Task: estimate the MS-PBEl result for a freestanding sheet of ZrNa2Cl6 (No. 148) (layer count 3).
Answer: hole mass (harmonic mean over directions) 8.161 m_e

Q: What does r2SCAN+D4 give for a freestanding sheet of CuTeSeCl (No. 14) (1L nanosheet)?
A: The hole mass (harmonic mean over directions) is 0.804 m_e.

Q: What does HLE16 give for CdAt2 (No. 164)?
A: The hole mass (harmonic mean over directions) is 0.876 m_e.

Q: What does r2SCAN+D3(BJ) give for a freestanding sheet of AcFBrI (No. 160) (layer count 3)?
A: The hole mass (harmonic mean over directions) is 0.750 m_e.